formula	space group	case	method	remark	result
bcc Zr	-	-	GGA-PBEsol	-	density of states within about 0.4 eV of the Fermi level 1.886 states/eV per atom
Sb4P3Cl3	Pm	S substituting for Cl (site 6 of 6), 8.33% S	PBE+D3(BJ)	-	density of states within about 0.4 eV of the Fermi level 0.164 states/eV per atom
Ti4C3N	Pm-3m	-	DFT-LDA	-	density of states within about 0.4 eV of the Fermi level 0.243 states/eV per atom
RuPtAl2	Fm-3m	-	r2SCAN meta-GGA	-	density of states within about 0.4 eV of the Fermi level 0.317 states/eV per atom
Si4GeC3	P-43m	neutral silicon antisite on the carbon site (Si_C), cell size N_atoms = 64	DFT-LDA	-	density of states within about 0.4 eV of the Fermi level 0.104 states/eV per atom
alpha-MoB(110)	-	6.6 Å thin film	GGA-PBEsol	-	density of states within about 0.4 eV of the Fermi level 0.504 states/eV per atom
Ca2Mg2CdCuS6	P31m	-	r²SCAN+D4	doubtful	density of states within about 0.4 eV of the Fermi level 0.326 states/eV per atom
Pt3NiSi4	Pm	neutral platinum monovacancy (V_Pt) (site 3 of 3), cell size N_atoms = 32	GGA-PBEsol	-	density of states within about 0.4 eV of the Fermi level 0.273 states/eV per atom
filled skutterudite SrFe4Sb12	-	-	revPBE	doubtful	density of states within about 0.4 eV of the Fermi level 0.502 states/eV per atom; spin polarisation near the Fermi level -73.06 %
Th2Sn3Bi3	R-3m	-	r2SCAN meta-GGA	-	density of states within about 0.4 eV of the Fermi level 0.557 states/eV per atom
Nb3TiN4	P-6m2	-	GGA-PBE	-	density of states within about 0.4 eV of the Fermi level 0.364 states/eV per atom
Ta4C3	R3m	-	GGA-PBE	-	density of states within about 0.4 eV of the Fermi level 0.305 states/eV per atom
NbSn2S4Se2	P3m1	-	optB88-vdW	-	density of states within about 0.4 eV of the Fermi level 0.262 states/eV per atom
BaSrNb2O6	Cmmm	neutral hydrogen at an interstitial site (H_i), cell size N_atoms = 30	GGA-PBE	-	density of states within about 0.4 eV of the Fermi level 0.228 states/eV per atom
CoNiSi4	R-3m	-	DFT-LDA	-	density of states within about 0.4 eV of the Fermi level 0.192 states/eV per atom
NbWS3Se	P3m1	bromine atom occupying a sulfur lattice site (Br_S) (site 2 of 3), 1 out of 12	PBE+D3(BJ)	-	density of states within about 0.4 eV of the Fermi level 0.311 states/eV per atom
Zr3Cu4Si2	P31m	aluminum atom occupying a silicon lattice site (Al_Si), 1 out of 6	GGA-PBE	-	density of states within about 0.4 eV of the Fermi level 0.432 states/eV per atom
Pt2Pd2GeSn	Pmmm	indium atom occupying a palladium lattice site (In_Pd), x_In = 25%	LAK	doubtful: it relaxed to a cell whose proportions differ from the given one's by over 8%	density of states within about 0.4 eV of the Fermi level 0.401 states/eV per atom
Li4Ag2PbBi	R3m	-	GGA-PBEsol	-	density of states within about 0.4 eV of the Fermi level 0.199 states/eV per atom
W3MoSTe7	Pm	-	GGA-PBEsol	-	density of states within about 0.4 eV of the Fermi level 0.299 states/eV per atom
SiSn	R3m	-	GGA-PBEsol	-	density of states within about 0.4 eV of the Fermi level 0.143 states/eV per atom
Cr3NiSb4	P-3m1	-	GGA-PBEsol	-	density of states within about 0.4 eV of the Fermi level 0.690 states/eV per atom; spin polarisation near the Fermi level -0.44 %; largest spin moment on one atom 2.724 μB
TiRu2Al	P4/mmm	-	PW91	-	density of states within about 0.4 eV of the Fermi level 0.541 states/eV per atom
LiAuSn2	P-3m1	cadmium atom occupying a lithium lattice site (Cd_Li), 1 out of 9	AM05	-	density of states within about 0.4 eV of the Fermi level 0.336 states/eV per atom